Calculated properties

crystal  symmetry  case  theory  remark  workfunction [eV]
Heusler MnCo2Si  -  (1 1 0) face, 7.8 Å slab  DFT-LDA  -  5.13
Si3C  R3m  (11-20) surface, 8.2 Å film  DFT-LDA  -  4.76
cobalt nickel arsenide CoNiAs2  Pnnm  (0 1 0) face, 12.5 Å slab  DFT-LDA  -  5.14
intermetallic MgCd  Pmma  (1 1 0) face, 8.2 Å slab  GGA-PBEsol  -  3.89
intermetallic NiCu  -  (11-20) slab, ~7 Å thick ({110} of the parent cubic lattice), outermost Cu replaced by Pt  DFT-LDA  -  5.38
1T-platinum(IV) selenide  -  two-dimensional (2D) nanosheet, layer count 5  GGA-PBE  doubtful  4.73
Fe (elemental iron)  -  (111) slab, roughly 8 Å in thickness, outermost Fe sites occupied by Mn  GGA-PBE  doubtful  5.14
VSn2S2Se4  C2/m  two-dimensional (2D) nanosheet, 1 layer thick  PBE+D3(BJ)  -  5.70
palladium nickel silicide PdNiSi2  P2_1/m  (0 1 0) face, 5.1 Å slab  GGA-PBEsol  -  4.61
tantalum niobium carbide TaNbC2  R-3m  (11-20) face, 6.3 Å slab  WC  -  3.99
potassium nickel selenide KNi2Se2  I4/mmm  (1 0 0) face, 5.8 Å slab  r²SCAN  -  3.83
manganese cobalt fluoride MnCoF4  -  (100) slab, ~10 Å thick ({110} of the parent tetragonal lattice), outermost F replaced by Br  GGA-PBEsol  -  5.31